Calculated properties

Formula, Space group, System, Theory, Remark, Defect formation energy [eV]
triclinic TlGeF2Br, P-1, "neutral missing Tl atom (VTl), 30-atom supercell, referenced to the pure elements", DFT-LDA, doubtful: it includes the strain energy of another functional's geometry, 2.49
monoclinic MgSc6HfN8, C2/m, "neutral missing Sc atom (VSc) (site 1 of 3), 48-atom supercell, referenced to the pure elements", r2SCAN+D3(BJ)-ATM, -, 10.07
rhombohedral KNa2YCl6, R3, "neutral missing Na atom (VNa) (site 1 of 2), 30-atom supercell, referenced to the pure elements", DFT (r2SCAN), -, 5.48
tetragonal Mg3Cd2ZnTe6, P-4m2, "neutral missing Cd atom (VCd), 48-atom supercell, referenced to the pure elements", optB86b-vdW, doubtful: it includes the strain energy of another functional's geometry, 2.60
VNi14Ge, P4/mmm, "neutral Ni vacancy (site 2 of 5), 32-atom cell, from the pure elements", r2SCAN+rVV10, doubtful: it includes the strain energy of another functional's geometry, 1.36
tetragonal Ca2Ir2GeSi, P4mm, "neutral Ir-on-Ge antisite defect (IrGe), 24-atom supercell, referenced to the pure elements", MACE-MPA-0 (machine-learned potential), -, 1.98
trigonal Ti6Sn2O, P-3m1, "neutral interstitial Sn (Sn_{i}), 27-atom supercell, referenced to the pure elements", hybrid DFT (HSE06), doubtful: it includes the strain energy of another functional's geometry, 4.55
hexagonal Zr5Pb3Se, P63/mcm, "neutral interstitial Pb (Pb_{i}), 36-atom supercell, referenced to the pure elements", DFT (r2SCAN), -, 6.11
tetragonal Cr2Co, I4/mmm, "neutral Cr-on-Co antisite defect (CrCo), 27-atom cell, Co-rich growth conditions", hybrid DFT (HSE06), doubtful: it includes the strain energy of another functional's geometry, -0.20
rhombohedral Nb2CrFe3, R-3m, "neutral Cr-on-Nb antisite defect (CrNb), 24-atom supercell, referenced to the pure elements", DFT (PBEsol), "doubtful: the cells may be in different spin or electronic states, so their differences needn't come from the stated change", 1.01
tetragonal Ta4CoSi, P4/mcc, "neutral He at an interstitial site (He_{i}), 24-atom supercell, referenced to the pure elements", PET-MAD-S 1.6 (machine-learned potential), -, 3.79
Al3P2As, P-4m2, "neutral Al vacancy (site 2 of 4), 48-atom cell, from the pure elements", PET-OMat-S (machine-learned potential), "doubtful: the cell, or its vacuum, may be too small for this result", 3.93
tetragonal NbMo5Pt2, P-4m2, "neutral missing Pt atom (VPt), 32-atom supercell, referenced to the pure elements", hybrid DFT (HSE06), doubtful: it includes the strain energy of another functional's geometry, 3.95
In3Ga5Se6S2, P3m1, "neutral Ga-on-In antisite (site 3 of 3), 48-atom cell, from the pure elements", optB88-vdW, doubtful: it includes the strain energy of another functional's geometry, -0.39
trigonal Sc3InAl2N6, P-3m1, "neutral In-on-Al antisite defect (InAl), 48-atom supercell, referenced to the pure elements", vdW-DF-cx, doubtful: it includes the strain energy of another functional's geometry, 3.52
monoclinic InGa5AlSb7, Cm, "neutral missing Sb atom (VSb) (site 7 of 7), 28-atom supercell, referenced to the pure elements", DFT (r2SCAN), -, 3.15